| Compound | Symmetry | Case | Functional | Remark | Result |
|---|---|---|---|---|---|
| polar Pca2₁ phase of HfO₂ with 3.12 cat.% La and 3.12 cat.% V | - | zero stress, one Hf₃₀LaVO₆₄ special quasirandom structure (SQS) | r²SCAN | not checked against measurements | unit-cell edge length a 5.289 angstrom; lattice constant b 5.044 angstrom; unit-cell parameter c 5.078 angstrom |
| single fluorine atom on the (110) face of aluminum | - | - | transition-state theory on RPBE with r²SCAN+rVV10's prefactor | the same calculation in r2SCAN+rVV10 missed its lab check on barriers | single-path hopping rate in the most favorable direction at 25 °C 4.9e+07 s⁻¹; single-path hopping rate in the most favorable direction at 100 °C 4.3e+08 s⁻¹; single-path hopping rate in the most favorable direction at 250 °C 5.2e+09 s⁻¹; single-path hopping rate in the most favorable direction at 400 °C 2.1e+10 s⁻¹ |
| monoclinic HfO₂(1̄11) hydroxylated to 2.3 bridged and 2.3 terminal OH groups/nm² | - | N atom (in C8H20N2OTa; bonded to 2 C and Ta) of the adsorbed product of the step O-Ta(NtBu)(NEt2)2* + H2O → O-Ta(NtBu)(NEt2)(OH)* + HNEt2 (earlier: Ta(NtBu)(NEt2)3 binds at O-H and loses NEt2 as HNEt2), adsorption density 0.76 nm⁻² | HSE06 ΔSCF on r²SCAN+rVV10 geometries | its lab check passed, but had no case like this; the product may have lower forms | binding energy Eb of the nitrogen 1s level with respect to the vacuum level of the surface without adsorbates (calibrated to one measured line) 403.26 eV |
| gas-phase proton-transfer reaction Ni(CH₂CHCH₂)₂ + CH₃SH → Ni(CH₂CHCH₂)(CH₃S) + CH₃CHCH₂ | - | - | transition-state theory with Eckart tunneling on ωB97M-V//ωB97X-D3(BJ) | this method missed its lab check on rates | log10 of the reaction efficiency k/k_coll at 100 °C in the high-pressure limit -10.4; log10 of the reaction efficiency k/k_coll at 200 °C in the high-pressure limit -9.4; log10 of the reaction efficiency k/k_coll at 300 °C in the high-pressure limit -8.7; log10 of the reaction efficiency k/k_coll at 400 °C in the high-pressure limit -8.1 |
| amorphous In-Ga-Zn oxide (In:Ga:Zn = 1:4:1) | - | O atom (bonded to 1 In, 1 Ga and 1 Zn; 3.86 Å from the defect) at an O vacancy (charge +2; the missing O was bonded to 3 Ga; nearest metals Ga at 1.7 Å, Ga at 2.3 Å, Ga at 2.3 Å, Ga at 3.4 Å and Ga at 3.6 Å) | r²SCAN | such values missed their lab check; a learned potential made the glass | ¹⁷O quadrupolar coupling constant C_Q 5.32 MHz; electric-field-gradient (EFG) asymmetry η 0.28 |
| non-crystalline In₂O₃ | - | H atom (of a hydroxyl; nearest O at 0.974 and 2.00 Å; its O has In at 2.15 Å (which has 5 O), In at 2.17 Å (5 O)) at interstitial H (charge -1; as a hydroxyl; nearest metals In at 2.6 Å, In at 2.7 Å, In at 2.9 Å, In at 3.2 Å and In at 3.2 Å) | HSE06 on r²SCAN geometries | such values missed their lab check, which had only other elements; a learned potential made the glass; metals trap two of the electrons, and in HSE06 such forms are almost never as stable as charge +1; includes a lasting rearrangement of the glass | ²H QCC (C_Q) 0.273 MHz; electric-field-gradient (EFG) asymmetry η 0.07 |
| baddeleyite (zirconia) | - | Fe_Zr, charge -2, spin 2, about C1 symmetry, nucleus: Zr with 7 O at 1.96 to 2.34 Å, 3.87 Å from the atom with the most spin | r²SCAN on HSE06 geometries | not checked against measurements | ⁹¹Zr quadrupole coupling constant CQ -21.7 MHz |
| co-substituted antipolar Pbca-Hf₀.₅Zr₀.₅O₂ with La at a cation fraction of 3.12% and F at an anion fraction of 1.56% | - | zero stress, one Zr₁₆Hf₁₅LaO₆₃F special quasirandom structure (SQS) | LDA | not checked against measurements | energy relative to the polar orthorhombic Pca2_1 phase -14.9 meV per formula unit |
| ordered Mg₀.₂₅Zn₀.₇₅Se | P4̄3m | Rh_Zn, ordered alloy | HSE06 | - | Rh–Se nearest-neighbour bond length for charge +1 2.42 angstrom; Rh dopant offset from the lattice site at q = +1 0.01 angstrom; Rh–Se nearest-neighbour bond length for charge 0 2.50 angstrom; Rh dopant offset from the lattice site at q = 0 0.01 angstrom; Rh–Se nearest-neighbour bond length for charge -1 2.49 angstrom; Rh dopant offset from the lattice site at q = -1 0.29 angstrom |
| osmium monosilicide (OsSi) | Pm3̄m | freestanding 1.03 nm (100) film, 7-layer slab, Si-terminated on both sides | PBEsol + non-self-consistent spin-orbit coupling on rescaled r²SCAN geometries | functionals differ widely on its moments | g(EF), electronic density of states per atom at the Fermi level 0.694 states/(eV atom) |
| interstitial O near the interface of SiO₂ on Si₀.₇₅Ge₀.₂₅(001) strained to Si | - | 1.8 Å into the Si₀.₇₅Ge₀.₂₅ from interface 1, 2 Si neighbours at charge 0, 2 Si at charge -2 | r²SCAN | one site in one model; one charge is only metastable; its rebonding leaves an atom further out short of a bond; its depth differs with its charge; the same calculation in HSE06 missed its lab check | E(-1/-2) − EV, with EV of Si₀.₇₅Ge₀.₂₅ 0.80 eV |
| platinum dialuminide (PtAl₂) | Fm3̄m | bromine trapped by the aluminum vacancy, 4 Pt and 6 Al around the bromine atom | r²SCAN+rVV10 on rescaled r²SCAN geometries | not checked against measurements; the lowest interstitial has a host atom off its site, which may take a high barrier to reach; in the undisturbed crystal it would dissolve less, bind to vacancies much more strongly and perhaps move faster | interstitial Br–vacancy binding energy without zero-point correction (positive = attractive) 1.00 eV; Br–vacancy binding energy (relative to interstitial Br, positive for attraction, with r2SCAN ZPE correction) 0.99 eV |
| low-k organosilicate glass (SiCOH) with a 1:1 CH3:Si ratio (Si₂₂C₂₂O₃₃H₆₆ supercell) | - | reaction Si-O + CH3OH → Si-OCH3 + H-O of one molecule with one Si-O bond, attack on Si bonded to 3 O and 1 C, cleaving one typical 1.62 Å bond to O that bridges 2 Si at 132° | r²SCAN+rVV10 | this method missed its lab check on reaction energies; the glass is a bond-switching model | ΔEr with respect to the isolated gas molecule and the empty glass host (exothermic if < 0) 0.24 eV |
| tin at a coherent Σ3 (111)[11̄0] twin boundary in face-centered cubic iridium | - | substitutional at Ir site, 1.3 solute atoms/nm² | r²SCAN + Landauer transport | this method missed its lab check on pure metals' clean boundaries; may not be converged | added area-specific resistance vs. the undoped boundary 0.101 fΩ m²; area-specific resistance 0.199 fΩ m²; mean probability of electron backscattering at the interface 27.4 %; conductance per area from the Landauer formula 1.375 ×10¹⁵ S/m² |
| amorphous Ga2O3 | - | O atom (bonded to 3 Ga at 1.83 to 2.01 Å) (the 4th highest in coupling of 5 such), defect-free, quenched sample 6 | r²SCAN | such values missed their lab check; a learned potential made the glass | ¹⁷O quadrupolar coupling constant C_Q 4.96 MHz; electric-field-gradient (EFG) asymmetry η 0.57 |
| Ru(EtCp)(dmpd) adsorbed on Ru(10-15) precovered with 5.9 O per nm² | - | 1.69 nm² cell, dmpd: 2,4-dimethylpentadienyl | rev-vdW-DF2 | the layer rearranges into a higher form than its reference, and a lower one may exist; the search may have missed a lower arrangement of the layer | minimum Ru-Ru bond length between adsorbate and surface 2.48 angstrom; shortest C–Ru bond length between adsorbate and surface 2.12 angstrom; longest intra-adsorbate C-C bond length 1.54 angstrom; max. Ru-C bond length (adsorbate) 2.41 angstrom; d_Ru–H of the adsorbed species 1.91 angstrom; d_C–H of the adsorbed species 1.15 angstrom |